First-principles data

Within diffusion Monte Carlo on cohesion (with LDA's fixed nodes, against r2SCAN), tetrachlorosilane in No. 60 is found to have a correction by diffusion Monte Carlo to the cohesive energy of 0.10 eV per atom.
Al4NiCo2 in No. 123 was studied in r2SCAN, where its net magnetic moment equals 0.00 μB/atom.
FeMn2S3 in No. 119 (double counting: fixed, bands: pbesol, kelvin: 600) was studied in PBEsol+DMFT at 600 K with a fixed double counting, paramagnetic, where its paramagnet's gap by DMFT equals 0.0 eV, its paramagnet's largest lasting local moment along one axis by DMFT equals 4.39 μB and its largest instantaneous local moment along one axis by DMFT equals 4.45 μB.
Within r2SCAN+rVV10, VSeS in No. 186 is found to have a bulk modulus of 46 GPa.
Ni4SrSi in No. 12 was studied in r2SCAN, where its volume equals 14.9 Å³/atom.
Within r2SCAN+rVV10, Nb2Cu3N3S in No. 1 is found to have a density of 6.95 g/cm³, an energy above competing phases of 87 meV/atom, a cohesive energy of 5.48 eV/atom and a states at Fermi level of 0.24 per eV per atom.
h-MgO in P63/mmc was studied in r2SCAN, where its density equals 3.04 g/cm³ and its cohesive energy equals 5.19 eV/atom. As measured, MgO (Fm-3m) has a density of 3.58 g/cm³ (Irtran 5) and a cohesive energy of 1000 kJ/mol.
MoGeBi in No. 66 was studied in r2SCAN+rVV10, where its volume equals 21.8 Å³/atom.
In5RuTcMg3 in No. 160 (spin-unpolarized) was studied in r2SCAN, where its formation energy equals -0.12 eV/atom.
The (102) surface of Cs2MgAu4 in Pnma was studied in r2SCAN, where its surface energy equals 0.30 J/m2.
Ga3In8AuCs8 in No. 167 was studied in r2SCAN+rVV10, where its formation energy equals -0.28 eV/atom.
Within r2SCAN+rVV10, caesium telluride in No. 194 is found to have a volume of 56.4 Å³/atom.
Within r2SCAN, Ba3V4Ag3 in C2/m is found to have a volume of 27.1 Å³/atom.
Within r2SCAN+U, Zn11Fe2O14 in R3m is found to have a gain of a spin spiral over the lowest collinear order of 9.2 meV per magnetic atom, a twist of the spin spiral of 373 ° per nm, a period of the spin spiral of 10 Å and an angle from collinear of the spiral's nearest spins that turn of 60 °.
Within r2SCAN+DMFT at 600 K with a fixed double counting, paramagnetic, Ti9C2O4 in No. 165 is found to have a paramagnet's gap by DMFT of 0.0 eV, a mass enhancement by DMFT of 1.16, an instantaneous local moment by DMFT of 1.54 μB and a lasting local moment by DMFT of 0.08 μB.
Within r2SCAN, ZrBi2CaS6 in No. 5 is found to have a calculated least direct gap of 2.26 eV.
Within HSE06, phosphorus(V) nitride in No. 33 is found to have a calculated band gap of 4.89 eV. In experiments on P3N5 (amorphous), the optical gap is 5.1 eV (film, approximate value).
Fe2CsO4 in No. 182 was studied in r2SCAN+U, where its bulk modulus equals 45 GPa.
Within r2SCAN, MgZrFe2Co2 in Imm2 is found to have a largest atomic moment of 2.64 μB, a magnetisation of 0.97 T, a size of the spin polarisation at Fermi level of 14 % and a lead of parallel spins over the best other order of 116 meV per magnetic atom.
Within r2SCAN, Mo2SrO7 in No. 2 is found to have a density of 4.60 g/cm³, an energy above competing phases of 22 meV/atom and a cohesive energy of 5.76 eV/atom.
Within r2SCAN, Ba2YO4 in I4/mmm is found to have a calculated band gap of 0.00 eV.
Within r2SCAN, Co3Si in No. 82 is found to have a largest atomic moment of 1.74 μB, a magnetisation of 1.07 T, a size of the spin polarisation at Fermi level of 27 % and a lead of parallel spins over the best other order of 87 meV per magnetic atom.
TaRuO4 in No. 109 was studied in HSE06, where its calculated band gap equals 1.44 eV.
Within r2SCAN+DMFT at 600 K with a fixed double counting, Mn2NbC2 in No. 147 (double counting: fixed, bands: r2scan, kelvin: 600) is found to have a magnetic ions' share of the states at the poorer edge of the gap by DMFT, taken as 0 if there is no gap or a wide band sets it of 0.00 %.
Within r2SCAN, In7Si in No. 225 is found to have a density of 6.95 g/cm³, a cohesive energy of 2.51 eV/atom and a states at Fermi level of 0.45 per eV per atom.
Ba3V2O7 in P21/c was studied in r2SCAN, where its density equals 4.58 g/cm³, its energy above competing phases equals 51 meV/atom and its cohesive energy equals 5.91 eV/atom.
Be3Sb2P4 in C2/m was studied in r2SCAN+rVV10, where its volume equals 19.4 Å³/atom.
Within r2SCAN, ReSc2 in No. 139 is found to have a density of 7.51 g/cm³, an energy above competing phases of 142 meV/atom, a cohesive energy of 5.25 eV/atom and a states at Fermi level of 1.15 per eV per atom.
Ir2PtO6 in No. 136 was studied in r2SCAN, where its volume equals 10.7 Å³/atom.
Ca2GaC2N5 in No. 36 was studied in r2SCAN, where its calculated least direct gap equals 2.22 eV.
The (110) surface of LiMn2Ga in Fm-3m was studied in r2SCAN, where its work function equals 4.08 eV.
KFeO(CO3) in Pnma was studied in r2SCAN+U, where its formation energy equals -1.74 eV/atom.